Calculated properties

a free-standing (100) film of 6 cation layers cut from monoclinic (P21/c) HfO2, with 1 × (O replaced by NH) on each face per 27 Å² cell
functional: r²SCAN+rVV10
remark: not checked against measurements; sensitive to the arrangement of H; the k-mesh can miss a band edge
electron affinity (from the bulk band edge, mean of both faces): 1.80 eV

a free-standing (101) film of 5 cation layers cut from tetragonal (P42/nmc) ZrO2, indexed on a 3.6 × 3.6 × 5.2 Å cell, at -3% biaxial strain, bare
functional: r²SCAN+rVV10
remark: not checked against measurements; the k-mesh can miss a band edge
electron affinity (from the bulk band edge, mean of both faces): 3.09 eV

substrate-free Hf0.5Zr0.5O2 film with a thickness of 6 cation layers, cut parallel to the (101) plane of the polar Pca21 crystal, polar axis c, Hf and Zr in alternate planes, bare
functional: HSE06 on r²SCAN+rVV10 geometries
remark: not checked against measurements; the k-mesh can miss a band edge
electron affinity (from the bulk band edge, polarization's positive face): 1.61 eV
electron affinity (from the bulk band edge, polarization's negative face): 2.58 eV